r²SCAN+rVV10 gives the etch step (*O)SiF3 + HF(g) + H2O(g) → *OH + H2O(g) + SiF4(g) (HF breaking the last Si-O back bond, with H2O as the proton's relay; once the site has reacted with 2 HF) on α-cristobalite SiO$_2$(101) with 4.9 Q3 silanols per nm² (in-plane supercell area: 1.63 nm2) (remark: not checked against measurements) an initial-state coadsorption energy E$_{coads}$ for both molecules (negative values indicate binding) of -1.37 eV, a ΔE$_r$ from isolated reactants to desorbed products of -0.11 eV, a reaction energy ΔE = E(separated products) − E(separated reactants), best site found of -0.20 eV, a reaction energy to the adsorbed products, referenced to the separated reactants, excluding desorption of -1.14 eV and a combined desorption energy of the two gas-phase products of 1.03 eV.